formula & case & method & remark & Ga 1s binding energy shift without final-state effects, relative to the Ga average in the defect-free film [eV] & Ga 1s binding energy shift in the initial-state approximation, relative to the same atom without the defect [eV] \\
\hline
InGaZnO₄ in the amorphous phase & Ga atom (bonded to 4 O; 3.01 Å from the defect) at interstitial H (charge -1; as H on metal; nearest metals Zn at 1.7 Å, Zn at 1.8 Å, Ga at 3.0 Å, Ga at 3.0 Å and Zn at 3.2 Å) & DFT-r2SCAN & not checked against measurements; a learned potential made the glass; usually not the lowest form at this charge; without the cell's charged background, about 0.2 eV higher per unit of positive charge; with the core hole its sign may differ & 0.28 & 0.00 \\